Calculated properties

When N substituting for O (site 3 of 4) in BaGa4O7 (space group C2/c) (1 in 14) is calculated with r2SCAN+D4, the net spin moment of the cell is 1 μB and the largest spin moment on one atom is 0.686 μB.
When a nitrogen substitutional on oxygen in rhombohedral GdRbO2 (space group R-3m) (substituted fraction x = 1/14) is calculated with PBEsol (remark: doubtful), the net spin moment of the cell is 48 μB and the largest spin moment on one atom is 6.856 μB.
We ran r2SCAN+rVV10 on Pb substituting for In (site 4 of 4) in In2SiO5 (space group P-1) (1 in 8) and found that its net spin moment of the cell is 0.926 μB and its largest spin moment on one atom is 0.184 μB.
We ran r²SCAN on Mo substituting for Ag (5-fold site) in Ag6GeSO8 (space group I41/amd) (1 in 12) (remark: doubtful: the run may have ended in a false, metastable or unconverged electronic or spin state) and found that its net spin moment of the cell is 1 μB and its largest spin moment on one atom is 0.517 μB.
We ran r²SCAN on a niobium substitutional on scandium in delafossite CuScO2 (space group R-3m) (substituted fraction x = 1/7) (remark: doubtful) and found that its net spin moment of the cell is 1.999 μB and its largest spin moment on one atom is 1.316 μB.
When the neutral oxygen self-interstitial in trigonal Fe2HfBa3O9 (space group P-3m1) (30-atom host supercell) is calculated with SCAN+rVV10, the net spin moment of the cell is 16 μB and the largest spin moment on one atom is 3.443 μB.
When a neutral Sr vacancy in Sr2SnO4 (space group Pbam) (28-atom cell) is calculated with r²SCAN, the net spin moment of the cell is 2 μB and the largest spin moment on one atom is 0.536 μB.
When a gold substitutional on boron (site 1 of 2) in hexagonal BN (boron nitride) (space group P-6m2) (x_Au = 5.56%) is calculated with vdW-DF2, the net spin moment of the cell is 2 μB and the largest spin moment on one atom is 0.351 μB.
We ran LDA on a germanium substitutional on arsenic in tetragonal AlGa3P2As2 (space group P-4m2) (substituted fraction x = 1/8) (remark: doubtful) and found that its net spin moment of the cell is 0.000 μB and its largest spin moment on one atom is 0.000 μB.
When Si substituting for As in zircon-type ScAsO4 (space group I41/amd) (16.7% Si) is calculated with r2SCAN+rVV10, the net spin moment of the cell is 1 μB and the largest spin moment on one atom is 0.191 μB.
We ran TASK on a zirconium substitutional on tantalum in γ-Ta2Ba4O9 (space group P63/m) (substituted fraction x = 1/4) and found that its net spin moment of the cell is 1.004 μB and its largest spin moment on one atom is 0.455 μB.
When a sulfur substitutional on chlorine (4-fold site) in triclinic KCl3 (potassium trichloride) (space group P-1) (substituted fraction x = 1/24) is calculated with PBEsol, the net spin moment of the cell is 1 μB and the largest spin moment on one atom is 0.418 μB.
When a mercury substitutional on sodium (7-fold site) in monoclinic sodium hexafluorovanadate(III) (x_Hg = 16.7%) is calculated with BEEF-vdW, the net spin moment of the cell is 3 μB and the largest spin moment on one atom is 1.468 μB.
When Ir substituting for Mg in MgC2 (space group P42/mnm) (1 in 16) is calculated with mTASK, the net spin moment of the cell is 0.990 μB and the largest spin moment on one atom is 0.871 μB.
We ran PBEsol on a germanium substitutional on indium (site 1 of 2) in tetragonal MgIn2Se4 (magnesium indium selenide) (space group I-4) (substituted fraction x = 1/10) (remark: doubtful: the moment doesn't fit the electron count, so bands are partly filled on this k-mesh) and found that its net spin moment of the cell is 0.750 μB and its largest spin moment on one atom is 0.123 μB.
We ran r2SCAN+rVV10 on a nitrogen substitutional on oxygen (2-fold site) in orthorhombic NiV2O6 (nickel(II) metavanadate) (space group Amm2) (x_N = 16.7%) and found that its net spin moment of the cell is 3 μB and its largest spin moment on one atom is 1.755 μB.
We ran PBEsol on an iron substitutional on nickel in 2H-barium nickel trioxide (substituted fraction x = 1/6) and found that its net spin moment of the cell is 2 μB and its largest spin moment on one atom is 1.720 μB.
When a hafnium substitutional on barium (4-fold site) in palmierite-type Nb2Ba3O8 (substituted fraction x = 1/6) is calculated with PBEsol (remark: doubtful: the moment doesn't fit the electron count, so bands are partly filled on this k-mesh), the net spin moment of the cell is 1 μB and the largest spin moment on one atom is 0.311 μB.
We ran r²SCAN on a neutral vanadium vacancy in cubic VCsN2 (space group Fd-3m) (32-atom host supercell) and found that its net spin moment of the cell is 5 μB and its largest spin moment on one atom is 0.443 μB.
We ran PBEsol on a neutral zinc vacancy (site 2 of 2) in monoclinic ZnCd2S3 (space group Cm) (36-atom host supercell) (remark: doubtful: the moment doesn't fit the electron count, so bands are partly filled on this k-mesh) and found that its net spin moment of the cell is 0.501 μB and its largest spin moment on one atom is 0.100 μB.
We ran r2SCAN+rVV10 on a bromine substitutional on oxygen (site 3 of 4) in orthorhombic VNbO5 (space group Pnma) (substituted fraction x = 1/20) and found that its net spin moment of the cell is 0.916 μB and its largest spin moment on one atom is 0.128 μB.
When F substituting for Si (site 2 of 3) in orthorhombic BaSi2 (space group Pnma) (1 in 16) is calculated with optB88-vdW, the net spin moment of the cell is 0.999 μB and the largest spin moment on one atom is 0.367 μB.
We ran mBEEF on a sulfur substitutional on chlorine in orthorhombic SrO6Cl2 (space group Fdd2) (substituted fraction x = 1/8) and found that its net spin moment of the cell is 1 μB and its largest spin moment on one atom is 0.238 μB.
We ran PBEsol on a titanium substitutional on bismuth in orthorhombic BiLuO3 (space group Pnma) (x_Ti = 12.5%) and found that its net spin moment of the cell is 1 μB and its largest spin moment on one atom is 0.148 μB.